rev-vdW-DF2 run on Ga/TiN(111) (single adatom, 1 ML NH adsorbed at next-layer N sites) (remark: the same calculation in r2SCAN+rVV10 missed its lab check on barriers; an idealized termination) finished: lowest hopping diffusion barrier = 0.335 eV
r2SCAN run on a-In–Ga–Zn–O with cation ratio In:Ga:Zn = 3:2:1, O atom (bonded to 2 In and 2 Ga; 2.49 Å from the defect) at an O vacancy holding one H (charge +1; as H on metal; the missing O was bonded to 1 In, 1 Ga and 1 Zn; nearest metals Ga at 1.8 Å, In at 2.1 Å, Zn at 2.3 Å, Ga at 3.1 Å and In at 3.7 Å) (remark: such values missed their lab check; a learned potential made the glass; the sign means little, as η is near 1) finished: ¹⁷O NMR quadrupolar coupling parameter C_Q = -2.68 MHz, electric-field-gradient (EFG) asymmetry η = 0.99
r2SCAN with half a core hole run on a-In–Ga–Zn–O with cation ratio In:Ga:Zn = 2:1:1, O atom (of a hydroxyl; neighbours Zn at 2.10 Å (which has 4 O), In at 2.21 Å (5 O), In at 2.28 Å (5 O); H at 1.007 Å; 1.01 Å from the defect) at interstitial H (charge +1; as a hydroxyl; nearest metals Ga at 2.5 Å, Zn at 2.6 Å, In at 2.7 Å, Zn at 2.8 Å and In at 3.0 Å), 1 eV broadening, energy scale calibrated to ZnO's measured peak (remark: such values missed their lab check; a learned potential made the glass; includes a lasting rearrangement of the glass) finished: O K-edge onset energy (σ = 0.25 Mb) = 532.68 eV, center of mass of the O K-edge XAS spectrum between 528 and 548 eV = 540.10 eV, position of the 1st of 3 absorption peaks at the O K edge = 534.1 eV, E_peak (O K-edge XAS, 2nd of 3 peaks) = 541.3 eV, O K-edge XANES peak position (peak 3 of 3) = 545.5 eV
r2SCAN run on amorphous In-Ga-Zn oxide (In:Ga:Zn = 5:1:6), In atom (bonded to 6 O; to 5 O without the defect; 2.73 Å from the defect) at interstitial H (charge +1; as a hydroxyl; nearest metals Zn at 2.4 Å, Ga at 2.5 Å, In at 2.7 Å, In at 2.7 Å and In at 3.0 Å) (remark: not checked against measurements; a learned potential made the glass; includes a lasting rearrangement of the glass; without the cell's charged background, about 0.2 eV higher per unit of positive charge; with the core hole its sign may differ) finished: In 1s binding energy shift in the initial-state approximation, relative to the In mean in the pristine film = -0.04 eV, initial-state contribution to the In 1s binding energy shift, referenced to the same atom with no defect present = 0.05 eV